{"formula": "Os4Al13", "sg": "C2/m", "xc": "r2SCAN", "nearest neighbours (Os–Al) [Å]": 2.46, "nearest neighbours (Al–Al) [Å]": 2.58}
{"formula": "orthorhombic strontium tellurate", "sg": "Pbcn", "xc": "HSE06", "calculated band gap [eV]": 4.32}
{"formula": "cubic Sr2MnScO6", "sg": "Fm-3m", "xc": "r2SCAN+U", "calculated whole band gap of the insulating spin [eV]": 3.12}
{"formula": "hexagonal BaAuSb", "sg": "P6_3/mmc", "xc": "r2SCAN+rVV10", "interband ε2 (0.5 eV)": 12, "interband ε2 (0.75 eV)": 10, "interband ε2 (1 eV)": 7.0, "interband ε2 (1.25 eV)": 6.3, "interband ε2 (1.5 eV)": 8.1, "interband ε2 (2 eV)": 25}
{"formula": "orthorhombic magnesium hafnate", "sg": "Cmcm", "xc": "r2SCAN shifted to the HSE06 gap", "onset of direct absorption at 1 per μm [eV]": 4.99, "calculated onset above band gap [eV]": 0.41, "onset of direct absorption at 10 per μm [eV]": 6.08, "direct absorption at 589 nm [per μm]": 0.00, "efficiency of an ideal solar cell 0.5 μm thick by direct absorption [%]": 0.0}
{"formula": "cubic VFe4Pt", "sg": "F-43m", "xc": "r2SCAN", "permittivity at 633 nm (ε1)": -0.82, "permittivity at 633 nm (ε2)": 24}
{"formula": "monoclinic Tl5TaSe6", "sg": "C2/m", "xc": "r2SCAN+rVV10", "colour CIELAB (L*)": 67, "colour CIELAB (a*)": 0.00, "colour CIELAB (b*)": 4, "colour CIELAB (C*)": 4}
{"formula": "monoclinic Rb3GaO3", "sg": "C2/m", "xc": "r2SCAN", "elastic constant (C46) [GPa]": 8.0}
{"formula": "hexagonal Zr3Ti3SiAs2", "sg": "P-62m", "xc": "r2SCAN", "shear modulus [GPa]": 90.4, "Young's modulus [GPa]": 225, "Poisson ratio": 0.24, "density [g/cm³]": 6.24, "hydrostatic bulk modulus [GPa]": 146, "universal anisotropy index": 0.07}
{"formula": "trigonal Ca2Pd12As7", "sg": "P-3", "xc": "r2SCAN", "resistivity times mean free path along worst axis [×10⁻¹⁶ Ω m²]": 25.7}
{"formula": "orthorhombic Cr2S2IBr", "sg": "Pmm2", "xc": "r2SCAN+rVV10", "mean Bader basin volume (Cr) [Å³]": 10.0, "mean Bader basin volume (S) [Å³]": 23.1, "mean Bader basin volume (I) [Å³]": 42.5, "mean Bader basin volume (Br) [Å³]": 34.7}
{"formula": "orthorhombic MgAuGa2", "sg": "Cmcm", "xc": "r2SCAN", "formation energy [eV per atom]": -0.32}